At the r2SCAN level, delta-dinickel silicide shows a root-mean-square displacement of Ni along one axis at 0 K of 0.041 Å and a root-mean-square displacement of Si along one axis at 0 K of 0.048 Å.

According to r²SCAN+U, LaCrO3 [R-3c] has a root-mean-square displacement of La along one axis at 0 K of 0.033 Å, a root-mean-square displacement of Cr along one axis at 0 K of 0.034 Å and a root-mean-square displacement of O along one axis at 0 K of 0.058 Å.

At the r2SCAN level, Ag₃Sb [Pmmn, No. 59] shows a root-mean-square displacement of Ag along one axis at 0 K of 0.048 Å and a root-mean-square displacement of Sb along one axis at 0 K of 0.042 Å.

At the r²SCAN+rVV10 level, CaCuVTe₃ [P2₁/m, No. 11] shows a root-mean-square displacement of Ca along one axis at 0 K of 0.058 Å, a root-mean-square displacement of Cu along one axis at 0 K of 0.055 Å, a root-mean-square displacement of V along one axis at 0 K of 0.050 Å and a root-mean-square displacement of Te along one axis at 0 K of 0.040 Å.

At the r²SCAN+rVV10 level, Ba3Zr2S7 [P42/mnm] shows a root-mean-square displacement of Ba along one axis at 0 K of 0.045 Å, a root-mean-square displacement of Zr along one axis at 0 K of 0.039 Å and a root-mean-square displacement of S along one axis at 0 K of 0.060 Å.

At the r²SCAN+rVV10 level, CuIn₃Sb₂Te₂ [P4̄m2, No. 115] shows a root-mean-square displacement of Cu along one axis at 0 K of 0.054 Å, a root-mean-square displacement of In along one axis at 0 K of 0.044 Å, a root-mean-square displacement of Sb along one axis at 0 K of 0.041 Å and a root-mean-square displacement of Te along one axis at 0 K of 0.040 Å.

At the r²SCAN+U level, K2NiF4 [I4/mmm] shows a root-mean-square displacement of K along one axis at 0 K of 0.059 Å, a root-mean-square displacement of Ni along one axis at 0 K of 0.040 Å and a root-mean-square displacement of F along one axis at 0 K of 0.067 Å.

According to r2SCAN, wurtzstannite Cu₂HgGeS₄ has a root-mean-square displacement of Cu along one axis at 0 K of 0.053 Å, a root-mean-square displacement of Hg along one axis at 0 K of 0.044 Å, a root-mean-square displacement of Ge along one axis at 0 K of 0.041 Å and a root-mean-square displacement of S along one axis at 0 K of 0.050 Å.